Computed values

According to DFT-PBEsol, a (110) film of Zr2Al3 (about 9 Å thick ({210} on the underlying cubic axes), with Sn for the outermost Al) has an average distance from each atom to its closest neighbor of 2.860 angstrom, a height difference Δz between the highest and lowest atoms of 8.544 angstrom and a nearest-neighbor distance between a substituted site and the rest of the film of 2.895 angstrom.
According to DFT-r2SCAN, a PtZr<sub>2</sub>Si<sub>2</sub>Ge(100) slab (Pmn2<sub>1</sub>, No. 31) (t<sub>film</sub> = 8.1 Å) has an average distance from each atom to its closest neighbor of 2.540 angstrom, a slab thickness between the outermost nuclei of 6.340 angstrom and a shortest interatomic contact of 2.360 angstrom.
At the DFT-r2SCAN level, an IrCr(100) slab (Cmmm, No. 65) (t<sub>film</sub> = 5.7 Å) (remark: doubtful) shows an average distance from each atom to its closest neighbor of 2.504 angstrom, a slab thickness between the outermost nuclei of 5.385 angstrom and a shortest interatomic contact of 2.400 angstrom.
According to DFT-r2SCAN, an Al<sub>5</sub>Rh<sub>4</sub>Nb(110) slab (P4/mmm, No. 123) (t<sub>film</sub> = 8.3 Å) has an average distance from each atom to its closest neighbor of 2.539 angstrom, a slab thickness between the outermost nuclei of 6.486 angstrom and a shortest interatomic contact of 2.473 angstrom.
At the DFT-HSE06 level, a Mg<sub>2</sub>C<sub>3</sub>(010) slab (C2/m, No. 12) (t<sub>film</sub> = 11.6 Å) shows an average distance from each atom to its closest neighbor of 1.684 angstrom, a slab thickness between the outermost nuclei of 9.500 angstrom and a shortest interatomic contact of 1.318 angstrom.
According to DFT-r2SCAN, a La<sub>3</sub>B<sub>4</sub>(100) slab (Immm, No. 71) (t<sub>film</sub> = 4.8 Å) has an average distance from each atom to its closest neighbor of 2.051 angstrom, a slab thickness between the outermost nuclei of 3.954 angstrom and a shortest interatomic contact of 1.589 angstrom.
At the DFT-r2SCAN level, a GaCuPdCa(11-20) slab (R3m, No. 160) (t<sub>film</sub> = 8.6 Å) shows an average distance from each atom to its closest neighbor of 2.582 angstrom, a slab thickness between the outermost nuclei of 6.338 angstrom and a shortest interatomic contact of 2.456 angstrom.
At the DFT-HSE06 level, a RhKCs<sub>2</sub>F<sub>6</sub>(110) slab (Fm-3m, No. 225) (t<sub>film</sub> = 12.7 Å) shows an average distance from each atom to its closest neighbor of 2.241 angstrom, a slab thickness between the outermost nuclei of 12.05 angstrom and a shortest interatomic contact of 1.950 angstrom.
According to DFT-HSE06, an InScYN<sub>3</sub>(010) slab (Pmmn, No. 59) (t<sub>film</sub> = 11.8 Å) has an average distance from each atom to its closest neighbor of 2.287 angstrom, a slab thickness between the outermost nuclei of 9.530 angstrom and a shortest interatomic contact of 2.176 angstrom.
At the DFT-r2SCAN level, a RuW<sub>2</sub>HfO<sub>8</sub>(010) slab (Cmm2, No. 35) (t<sub>film</sub> = 10.3 Å) shows an average distance from each atom to its closest neighbor of 1.935 angstrom, a slab thickness between the outermost nuclei of 9.428 angstrom and a shortest interatomic contact of 1.813 angstrom.
At the DFT-r2SCAN level, the (11-20) surface of SrMgCu2Zn2 (P-3m1) (8.6 Å film) shows an average distance from each atom to its closest neighbor of 2.631 angstrom, a slab thickness between the outermost nuclei of 6.473 angstrom and a shortest interatomic contact of 2.414 angstrom.
According to DFT-r2SCAN, a Sn<sub>2</sub>Cu(001) slab (Pnma, No. 62) (t<sub>film</sub> = 5.9 Å) has an average distance from each atom to its closest neighbor of 2.679 angstrom, a slab thickness between the outermost nuclei of 3.945 angstrom and a shortest interatomic contact of 2.519 angstrom.
At the DFT-r2SCAN level, a CuAu<sub>3</sub>Mg<sub>2</sub>(010) slab (Cmmm, No. 65) (t<sub>film</sub> = 13.4 Å) shows an average distance from each atom to its closest neighbor of 2.714 angstrom, a slab thickness between the outermost nuclei of 11.49 angstrom and a shortest interatomic contact of 2.658 angstrom.
At the DFT-PBEsol level, a SnLiAs(10-11) slab (R-3m, No. 166) (t<sub>film</sub> = 3.6 Å) shows an average distance from each atom to its closest neighbor of 2.580 angstrom, a slab thickness between the outermost nuclei of 2.067 angstrom and a shortest interatomic contact of 2.538 angstrom.
According to DFT-PBEsol, a thin film exposing the (100) face of BiMgCa (film thickness ~9 Å, plane indexed on the ordered lattice, Sr replacing the outermost Ca atoms) has an average distance from each atom to its closest neighbor of 3.152 angstrom, a height difference Δz between the highest and lowest atoms of 7.039 angstrom and a nearest-neighbor distance between a substituted site and the rest of the film of 3.322 angstrom.
According to DFT-r2SCAN, a RhV<sub>2</sub>C(11-20) slab (P6<sub>3</sub>/mmc, No. 194) (t<sub>film</sub> = 4.2 Å) has an average distance from each atom to its closest neighbor of 2.086 angstrom, a slab thickness between the outermost nuclei of 2.922 angstrom and a shortest interatomic contact of 1.928 angstrom.
At the DFT-r2SCAN level, a ZnCo<sub>2</sub>Sc<sub>3</sub>(101) slab (P4/mmm, No. 123) (t<sub>film</sub> = 8.9 Å) shows an average distance from each atom to its closest neighbor of 2.613 angstrom, a slab thickness between the outermost nuclei of 7.596 angstrom and a shortest interatomic contact of 2.438 angstrom.
According to DFT-HSE06, a GaNaAs(001) slab (C2/m, No. 12) (t<sub>film</sub> = 7.1 Å) has an average distance from each atom to its closest neighbor of 2.659 angstrom, a slab thickness between the outermost nuclei of 4.630 angstrom and a shortest interatomic contact of 2.539 angstrom.
At the DFT-r2SCAN level, the (10-10) surface of Zr2NiP2 (P63/mmc) (6.5 Å film) shows an average distance from each atom to its closest neighbor of 2.387 angstrom, a slab thickness between the outermost nuclei of 5.144 angstrom and a shortest interatomic contact of 2.065 angstrom.
According to DFT-r2SCAN, a Sn<sub>2</sub>Ga<sub>3</sub>RhY<sub>3</sub>(10-10) slab (P-62m, No. 189) (t<sub>film</sub> = 12.4 Å) has an average distance from each atom to its closest neighbor of 2.754 angstrom, a slab thickness between the outermost nuclei of 10.74 angstrom and a shortest interatomic contact of 2.595 angstrom.
At the DFT-HSE06 level, a (100) slab of Pb3SSeTe (C2/m) (thickness t = 6.5 Å) shows an average distance from each atom to its closest neighbor of 2.804 angstrom, a slab thickness between the outermost nuclei of 4.665 angstrom and a shortest interatomic contact of 2.527 angstrom.
At the DFT-PBEsol level, a thin film exposing the (110) face of Bi<sub>3</sub>SbS<sub>6</sub> (film thickness ~8 Å, plane indexed on the ordered lattice, Te replacing the outermost S atoms) shows an average distance from each atom to its closest neighbor of 2.723 angstrom, a height difference Δz between the highest and lowest atoms of 7.479 angstrom and a nearest-neighbor distance between a substituted site and the rest of the film of 2.918 angstrom.
According to HSE06+D3, a sheet of In3Ga3S2Te4 (Cm) (1 layer) has an average distance from each atom to its closest neighbor of 2.582 angstrom, a height difference Δz between the highest and lowest atoms of 5.989 angstrom, an a-axis length of 4.005 angstrom and a lattice parameter b of 23.58 angstrom.
According to DFT-r2SCAN, an orthorhombic PtSi(110) slab (Pnma, No. 62) (t<sub>film</sub> = 4.5 Å) has an average distance from each atom to its closest neighbor of 2.343 angstrom, a slab thickness between the outermost nuclei of 3.643 angstrom and a shortest interatomic contact of 2.281 angstrom.